Compound	Symmetry	System	Method	Calculated band gap [eV]	experimental value
La8Ga16O35S	Cm	-	r²SCANh	4.0	-
cubic lithium tungstate	Fd-3m, #227	-	PBE0	7.3	Li2WO4 (R-3): optical gap 3.5 eV (indirect allowed Tauc fit, UV-Vis Kubelka-Munk Tauc plot)
ThHfMoRe3	P63mc	no spin	r2SCAN meta-GGA	0.0	-
diopside (calcium magnesium metasilicate)	-	-	HSE06 hybrid DFT	7.0	-
monoclinic CaCdW2O8	C2/m, #12	-	PBE0	6.6	-
HgGa2O4	C2/m	-	HSE06 hybrid DFT	3.4	-
orthorhombic TlGa2N3	Cmc21, #36	-	G0W0 with spin-orbit coupling	1.3	-
ZnMoO4	P2/c	-	HSE06 hybrid DFT	3.8	band gap 3.22 eV (wolframite)